MgCaO2 in R-3m was studied in PBE0@PBE, where its calculated minimum vertical band gap equals 6.888 eV.